otherwise clean Ge(001)-2×1, reaction PH* → P* + H* (decomposition of an adsorbed fragment; the group's H moves to a surface Ge atom that is two bonds from its site) bridging the two atoms of one dimer (Ge and Ge), 2.56 nm² cell
functional: transition-state theory on r2SCAN+rVV10
remark: this method missed its lab check on barriers; other bonds change too; the surface rearranged as it relaxed
base-10 logarithm of the barrier-crossing rate constant in s⁻¹ at 300 °C: 2.7
base-10 logarithm of the barrier-crossing rate constant in s⁻¹ at 400 °C: 4.3
base-10 logarithm of the barrier-crossing rate constant in s⁻¹ at 500 °C: 5.4

h-boron nitride (#194), N_{B}–N_{B}, at the measured lattice, charge -1, spin 1/2, about C1 symmetry, nucleus: B with 3 N at 1.43 to 1.44 Å, 2.43 Å from the atom with the most spin
functional: DD-PBE0 on HSE06 geometries
remark: a lower, rearranged state exists
isotropic component of the boron-11 hyperfine interaction: 13.9 MHz
axial part b of the boron-11 hyperfine tensor (where A∥ = a + 2b): 1.94 MHz
nuclear quadrupole coupling constant of ¹¹B: 3.59 MHz
∫(ρ↑ − ρ↓) dV over the atom's Voronoi cell: 0.011 electrons